Simulation summary

Crystal	Symmetry	Theory	Result
LiCdF₃	R3c	r²SCAN+D4	average volume per atom 11.3 Å3/atom
tavorite Fe(SO₄)F	C2/c	PBE	magnetic moment per atom 0.00 μ_B/atom